According to DFT (r2SCAN), Ba2Sc2Ag2S4TeSe [Amm2] (remark: doubtful) has an average high-frequency dielectric constant of 7.054 and a directionally averaged long-wavelength refractive index of 2.656.
According to DFT-PBEsol, tetragonal AlGa$_2$PAs$_2$ [#119] (+2% [100] uniaxial strain) (remark: doubtful) has an average high-frequency dielectric constant of 11.35 and a directionally averaged long-wavelength refractive index of 3.369.
At the DFT-PBEsol level, rhombohedral HgMg$_3$S$_3$Se [#160] (remark: doubtful) shows an average high-frequency dielectric constant of 5.538 and a directionally averaged long-wavelength refractive index of 2.353.
According to DFT-PBEsol, monoclinic ordered Ba$_{0.2}$Ca$_{0.8}$O [#12] has an average high-frequency dielectric constant of 4.006 and a directionally averaged long-wavelength refractive index of 2.002.
At the DFT (r2SCAN) level, tetragonal Ba$_4$PbTeSe$_4$ [#87] shows an average high-frequency dielectric constant of 6.347, a directionally averaged long-wavelength refractive index of 2.519 and a double refraction (n$_e$ − n$_o$) of 0.338.
At the r2SCAN+D3(BJ)-ATM level, Sr2La2O2S3 [C2/m] shows an average high-frequency dielectric constant of 4.308 and a directionally averaged long-wavelength refractive index of 2.076.
At the DFT-PBEsol level, CsK3H4O4 [P1] shows an average high-frequency dielectric constant of 2.718 and a directionally averaged long-wavelength refractive index of 1.649.
At the PBEsol+U level, orthorhombic zinc vanadium oxide (ZnV$_2$O$_6$) [#38] (pressurized to 8 GPa) shows an average high-frequency dielectric constant of 4.000 and a directionally averaged long-wavelength refractive index of 2.000.
According to DFT-PBEsol, trigonal BaTiP$_2$S$_8$ [#147] (biaxially strained by +4.5% in the (0001) plane, cell otherwise fixed) (remark: doubtful) has an average high-frequency dielectric constant of 10.38 and a directionally averaged long-wavelength refractive index of 3.221.
According to PBEsol+D3(BJ), rhombohedral RbIF$_6$ [#148] has an average high-frequency dielectric constant of 2.421, a directionally averaged long-wavelength refractive index of 1.556 and a double refraction (n$_e$ − n$_o$) of 0.029.
At the DFT (r2SCAN) level, monoclinic magnesium vanadium sulfide (MgV$_2$S$_6$) [#12] (+1.5% (001) biaxial strain) (remark: doubtful) shows an average high-frequency dielectric constant of 8.948 and a directionally averaged long-wavelength refractive index of 2.991.
According to DFT (r2SCAN), monoclinic CsNa$_2$SbSeS$_3$ [#8] has an average high-frequency dielectric constant of 3.715 and a directionally averaged long-wavelength refractive index of 1.927.
At the DFT-PBEsol level, monoclinic indium aluminum gallium sulfide (In$_2$AlGaS$_4$) [#5] shows an average high-frequency dielectric constant of 7.629 and a directionally averaged long-wavelength refractive index of 2.762.
At the DFT-PBEsol level, tetragonal perovskite SrZrO$_3$ shows an average high-frequency dielectric constant of 4.674, a directionally averaged long-wavelength refractive index of 2.162 and a double refraction (n$_e$ − n$_o$) of 0.034.
According to r2SCAN+D3(BJ), Cs3Au2Br [P4/mmm] has an average high-frequency dielectric constant of 4.261, a directionally averaged long-wavelength refractive index of 2.064 and a double refraction (n$_e$ − n$_o$) of -0.072.
According to DFT-PBEsol, Cd2AsI [I-42d] (remark: doubtful) has an average high-frequency dielectric constant of 8.464 and a directionally averaged long-wavelength refractive index of 2.909.
At the DFT-PBEsol level, monoclinic CaAg$_2$SiSTe$_3$ [#8] (remark: doubtful) shows an average high-frequency dielectric constant of 8.996 and a directionally averaged long-wavelength refractive index of 2.999.
At the DFT (r2SCAN) level, orthorhombic rubidium sodium titanium telluride (Rb$_2$Na$_2$TiTe$_4$) [#21] shows an average high-frequency dielectric constant of 4.101 and a directionally averaged long-wavelength refractive index of 2.025.
According to DFT-PBEsol, tetragonal BeCaSnSiP$_4$ [#82] (remark: doubtful) has an average high-frequency dielectric constant of 10.82 and a directionally averaged long-wavelength refractive index of 3.289.
At the DFT-PBEsol level, MgHfO3 [Cmcm] shows an average high-frequency dielectric constant of 4.371 and a directionally averaged long-wavelength refractive index of 2.091.
At the DFT-PBEsol level, orthorhombic MgCd$_4$S$_2$Se$_3$ [#44] (remark: doubtful) shows an average high-frequency dielectric constant of 6.599 and a directionally averaged long-wavelength refractive index of 2.569.
According to DFT-PBEsol, monoclinic sodium thallium cadmium telluride (NaTlCdTe$_2$) [#12] (remark: doubtful) has an average high-frequency dielectric constant of 9.773 and a directionally averaged long-wavelength refractive index of 3.126.
At the r2SCAN+D3(BJ)-ATM level, monoclinic potassium magnesium copper sulfide (KMgCuS$_2$) [#13] shows an average high-frequency dielectric constant of 4.009 and a directionally averaged long-wavelength refractive index of 2.002.
At the DFT-PBEsol level, K2NaLiZn2Te4 [C222] shows an average high-frequency dielectric constant of 6.473 and a directionally averaged long-wavelength refractive index of 2.544.